At the HSE06 hybrid DFT level, Ra₂CaSeO₆ [Fm-3m] shows a calculated max. energy gap near EF of 3.856 eV and a calculated E_gap (HOMO-LUMO) of 3.856 eV.
According to HSE06 hybrid DFT, ordered GaAs₀.₄Sb₀.₆ [I-4m2] has a calculated max. energy gap near EF of 0.700 eV and a calculated E_gap (HOMO-LUMO) of 0.700 eV.